Crystal, Space group, Functional, Computed band gap [eV]
SrPdCd4, F-43m, DFT-PBEsol, 0.00